Calculated properties

r2SCAN run on Sr3In5 (Cmcm), (100) slab, terminated by Sr3In5 over Sr3In5 finished: isotropic surface stress f (tensile positive) = 0.8 N/m
r2SCAN run on Au2In (I4/mmm), (001) slab, terminated by Au over In finished: isotropic surface stress f (tensile positive) = -1.4 N/m
r2SCAN run on CaGe (Cmcm), (110) slab, terminated by Ca over Ge finished: isotropic surface stress f (tensile positive) = 0.6 N/m
r2SCAN run on LaY2Ni4Zn2 (C2/m), (010) slab, terminated by LaY2Ni4Zn2 over LaY2Ni4Zn2 finished: isotropic surface stress f (tensile positive) = 1.4 N/m
r2SCAN run on HfRhCuSn (F-43m), (110) slab, terminated by HfRhCuSn over HfRhCuSn finished: isotropic surface stress f (tensile positive) = 2.9 N/m
r2SCAN run on A15 V3Au, (100) slab, terminated by a half-occupied layer of V over V2Au finished: isotropic surface stress f (tensile positive) = 1.0 N/m
r2SCAN run on YBO2Te (Cmc21), (120) slab, terminated by Te (out of YTe) over O, B, Y (out of YTe) and O finished: isotropic surface stress f (tensile positive) = 0.4 N/m
r2SCAN run on TaNb5C4 (C2/m), (100) slab, terminated by Nb2C over TaNbC2 finished: isotropic surface stress f (tensile positive) = 2.3 N/m
r2SCAN+rVV10 run on C16H12CdCl2N4O2 (C2/c), (001) slab, terminated by H over H and H finished: isotropic surface stress f (tensile positive) = 0.0 N/m
r2SCAN run on rock-salt GeSe (Fm-3m), (311) surface, ending in half a plane of Ge over Se finished: isotropic surface stress f (tensile positive) = -0.5 N/m
r2SCAN run on NaNbO2F2 (P21/c), (001) slab, terminated by O over NaF finished: isotropic surface stress f (tensile positive) = 0.3 N/m
r2SCAN run on NiPt5 (P4/mmm), (100) slab, terminated by a half-occupied layer of Pt over NiPt2 finished: isotropic surface stress f (tensile positive) = 2.5 N/m
r2SCAN run on CaLa2Ag3 (P4/mmm), (100) slab, terminated by a half-occupied layer of Ag over CaLa2 finished: isotropic surface stress f (tensile positive) = 0.5 N/m
r2SCAN run on Ca3Pt4Si4 (Immm), (100) surface, ending in Ca3Pt4Si4 over Ca3Pt4Si4 finished: isotropic surface stress f (tensile positive) = 1.1 N/m
r2SCAN run on SnTa3S6 (P63/mcm), (0001) slab, terminated by a half-occupied layer of Sn over 3 S finished: isotropic surface stress f (tensile positive) = -0.1 N/m
r2SCAN run on Er2Mo2C3 (C2/m), (100) slab, terminated by a half-occupied layer of C over Er finished: isotropic surface stress f (tensile positive) = 0.0 N/m
r2SCAN run on cubic PbF2, (331) slab, terminated by F over Pb finished: isotropic surface stress f (tensile positive) = 0.1 N/m
r2SCAN run on Ba3Al5 (P63/mmc), (10-10) surface, ending in half a plane of Ba over 2 Al finished: isotropic surface stress f (tensile positive) = 0.1 N/m
r2SCAN+rVV10 run on C8H18Cu3N12O6S2 (P-1), (001) slab, terminated by H over H, H, C and N finished: isotropic surface stress f (tensile positive) = 0.0 N/m
r2SCAN run on Cr5Ge3 (I4/mcm), (110) slab, terminated by a half-occupied layer of Ge over Cr2Ge finished: isotropic surface stress f (tensile positive) = 2.0 N/m
r2SCAN+rVV10 run on K5AuP2 (P63/mmc), (0001) surface, ending in K over P finished: isotropic surface stress f (tensile positive) = 0.5 N/m
r2SCAN+rVV10 run on TlTbS2 (R-3m), (0001) surface, ending in half a plane of Tl over S (remark: 4f levels left out) finished: isotropic surface stress f (tensile positive) = 0.2 N/m
r2SCAN run on Ti3AuH3 (Pm-3n), (211) slab, terminated by TiH over TiAuH finished: isotropic surface stress f (tensile positive) = 1.9 N/m
r2SCAN run on La21Fe8C12Bi7 (Fm-3m), (110) surface, ending in 2 Bi over 2 La and 4 La finished: isotropic surface stress f (tensile positive) = 0.7 N/m
r2SCAN+rVV10 run on BaSb2 (P21/m), (10-2) surface, ending in Sb over BaSb finished: isotropic surface stress f (tensile positive) = 0.7 N/m
r2SCAN run on AgAsS (Pnma), (010) slab, terminated by AgAsS over AgAsS finished: isotropic surface stress f (tensile positive) = 0.6 N/m
r2SCAN+rVV10 run on ZnTe (P6422), (10-12) surface, ending in ZnTe over ZnTe and ZnTe finished: isotropic surface stress f (tensile positive) = 0.5 N/m
r2SCAN run on T2-phase Ta5GeB2, (101) slab, terminated by a half-occupied layer of Ta over Ta and B finished: isotropic surface stress f (tensile positive) = 3.0 N/m
r2SCAN run on LaCr2Si2C (P4/mmm), (001) surface, ending in half a plane of La over Si finished: isotropic surface stress f (tensile positive) = 1.8 N/m
r2SCAN run on CaRh3B2 (P6/mmm), (0001) slab, terminated by a half-occupied layer of Rh over CaB2 finished: isotropic surface stress f (tensile positive) = 0.7 N/m
r2SCAN+U run on Ruddlesden-Popper Sr3Fe2O6 (I4/mmm), (103) surface, ending in Sr over 2 O finished: isotropic surface stress f (tensile positive) = 1.4 N/m
r2SCAN run on HfNiPtCu (I-4m2), (112) slab, terminated by HfNiPtCu over HfNiPtCu finished: isotropic surface stress f (tensile positive) = 3.1 N/m